Computed values

Formula; Space group; Case; Functional; Remark; Principal ²⁹Si hyperfine value (smallest in size) [MHz]; Principal ²⁹Si hyperfine value (middle in size) [MHz]; Principal ²⁹Si hyperfine value (largest in size) [MHz]
Si; -; interstitial Nb atom (Nb_i), charge 0, spin 1/2, about C3v symmetry, nucleus: Si with 4 Si at 2.35 to 2.36 Å, 6.09 Å from the atom with the most spin, mean of 6 alike; HSE06; "sensitive to the k-mesh; the isotropic part lacks core polarization"; -6.08; -6.19; -7.60
alpha-quartz O2Si; P3221; O interstitial (O_i), charge -1, spin 1/2, about C1 symmetry, nucleus: Si with 5 O at 1.64 to 1.80 Å, 1.7 Å from the atom with the most spin; HSE06; the isotropic part lacks core polarization; 48.3; 52.4; 54.9
beta-N4Si3; P63/m; complex formed by an interstitial H atom and a C dopant on a Si site (H_i–C_Si), charge 0, spin 1/2, about Cs symmetry, nucleus: Si with 4 N at 1.72 to 1.77 Å, 2.79 Å from the atom with the most spin, mean of 2 alike; HSE06; "this charge is never the stable one; the isotropic part lacks core polarization"; -0.94; -1.62; -4.61
4H-CSi; -; complex formed by an interstitial H atom and a Si-on-C antisite defect (H_i–Si_C), 4H polytype, charge 0, spin 1/2, on the hexagonal site of C, about Cs symmetry, nucleus: Si with 1 H at 1.84 Å, 3 C at 1.87 to 1.88 Å and 1 Si at 2.18 Å, 1.84 Å from the atom with the most spin; HSE06; "this charge is never the stable one; the isotropic part lacks core polarization"; -105; -109; -142